At the r²SCAN level, the bound Cl–vacancy pair, with the vacancy on the Ir site, in IrAl in Pm-3m, no. 221 (Cl adjacent to 8 Al and 1 Ir) (remark: the real crystal is probably full of vacancies, unlike this ideal one) shows a net Bader charge of chlorine of -1.09 e and a QTAIM atomic basin volume of Cl of 16.4 Å^3.